Calculated properties

Calculations on RbAgSiP2 [Cccm] with hybrid DFT (HSE06) yield a computed direct gap E_g^dir of 1.23 eV. With hybrid DFT (HSE06), we obtain for NaVN2 [I-42d] a computed direct gap E_g^dir of 2.55 eV.